First-principles data

Formula & Symmetry & Case & Method & Remark & Result & experiment \\
\hline
In5NAsP2Sb & Pm & - & r2SCAN & - & mean density of states in a window of roughly ±0.4 eV centred on E$_F$ 0.079 states/eV per atom & - \\
Zr$_3$NbTe$_8$ & R$\bar{3}$m & - & rVV10 & - & volume per atom 31 Å3/atom & - \\
Ru$_2$Si & Pnma & substitutional Fe on the Si site (FeSi), 1 in 8 & r2SCAN & - & mean density of states in a window of roughly ±0.4 eV centred on E$_F$ 0.741 states/eV per atom & - \\
Ba$_2$MgAg$_2$ & P4/mbm & substitutional Al on the Mg site (AlMg), 1 in 6 & LDA & - & mean density of states in a window of roughly ±0.4 eV centred on E$_F$ 0.662 states/eV per atom & - \\
Ti$_6$Sn$_2$O & Fm$\bar{3}$m & neutral Ti self-interstitial (Ti$_\text{i}$), 36-atom cell & SG4 & - & mean density of states in a window of roughly ±0.4 eV centred on E$_F$ 1.035 states/eV per atom & - \\
CoAsO$_4$ & Imma & - & PBEsol & doubtful & direction-averaged hole mass m$_h$ (harmonic mean) 3.630 m_e & - \\
Mg$_2$Ir$_3$Zn$_3$ & Amm2 & (010) surface plane, 5.9 Å film & r2SCAN & - & surface energy γ 1.7 J m-2 & - \\
CsMg$_4$SbBi$_2$ & P4/mmm & neutral Bi self-interstitial (Bi$_\text{i}$), 32-atom cell, from the pure elements & PET-OMat-S (machine-learned potential) & - & formation energy 1.9 eV & - \\
VRu3Ge2 & P4/mmm & (101) surface, 11.3 Å film & r2SCAN & - & surface energy γ 2.1 J m-2 & - \\
chalcopyrite cadmium germanium diarsenide & - & substitutional Te on the Cd site (TeCd), 1 in 8 & HSE06 & - & theoretical largest spacing between adjacent energy levels near the Fermi level 0.251 eV; theoretical occupied-unoccupied gap 0.251 eV & undoped CdGeAs2 (I-42d): band gap = 0.53 eV \\
Bi$_2$Sb$_2$As$_3$P & Cm & - & r2SCAN & - & volume per atom 27 Å3/atom & - \\
V$_3$Mo$_4$ & R$\bar{3}$ & substitutional W on the Mo site (W$_\text{Mo}$) (next to 2 Mo and 6 V), 1 in 16 & r2SCAN & - & ΔE$_{sub}$ 0.1 eV & - \\
Rb$_2$Co$_2$NiS$_4$ & Fmmm & - & HSE06 & - & net spin moment 0.2 μ_B/atom & - \\
Ru4FeGa5 & P4/mmm & - & HSE03 & - & mean density of states in a window of roughly ±0.2 eV centred on E$_F$ 0.425 states/eV per atom; spin polarization near the Fermi level -20.29 %; highest spin magnetic moment among all atomic sites 2.593 μB & - \\
Y$_2$BiO$_2$ & I4/mmm & substitutional Cd on the Y site (CdY), 25% Cd & r2SCAN & doubtful & average of the 4 shortest interatomic distances from the doping site 2.311 Å & - \\
BaPtTeO$_6$ & P312 & (11$\bar{2}$0) surface plane, 5.3 Å film & optPBE-vdW & doubtful: the cells may differ in a second way, such as a distortion that only some of them made, so their differences needn't come from the stated change & ionisation energy 6.0 eV & - \\
Hf$_2$RhAl$_3$ & R$\bar{3}$m & substitutional Fe on the Rh site (FeRh), 1 in 4 & r2SCAN & - & mean density of states in a window of roughly ±0.4 eV centred on E$_F$ 0.692 states/eV per atom; spin polarization near the Fermi level -1.38 %; total magnetic moment per cell 1.456 μB; highest spin magnetic moment among all atomic sites 2.479 μB & - \\
Hf$_2$Zr$_4$GaSb$_2$ & Amm2 & - & optB86b-vdW & doubtful: it includes the strain energy of another functional's geometry & Hf$_6$GaSb$_2$–Zr$_6$GaSb$_2$ mixing energy (P$\bar{6}$2m endmembers as reference) -27.99 meV per atom & - \\
Hf5TiN6 & P-6m2 & - & r2SCAN & - & a-axis length 3.112 Å; c 16.14 Å & - \\
W$_3$MoS$_3$Se$_5$ & Pm & substitutional Fe on the Mo site (FeMo), 1 in 4 & rVV10 & - & total magnetic moment per cell 2 μB; highest spin magnetic moment among all atomic sites 1.264 μB & - \\
WMo$_9$ & P4/mmm & - & PET-OMAD-S (machine-learned potential) & - & volume per atom 15 Å3/atom & - \\
Cs$_2$Rb$_2$OAt$_2$ & I4/mmm & (100) surface plane, 8.5 Å film & r2SCAN & - & electron affinity 1.7 eV & - \\
CrIr$_7$ & Fm$\bar{3}$m & substitutional Au on the Ir site (AuIr) (next to 12 Ir), 1 in 28 & PBEsol & - & a-axis length 7.629 Å; average of the 12 shortest interatomic distances from the doping site 2.740 Å; relative change in volume per atom 0.633 % & - \\
CdGa$_4$O$_7$ & C2/c & neutral O self-interstitial (O$_\text{i}$), 24-atom cell & HSE06 & - & theoretical largest spacing between adjacent energy levels near the Fermi level 3.697 eV; theoretical occupied-unoccupied gap 3.697 eV & - \\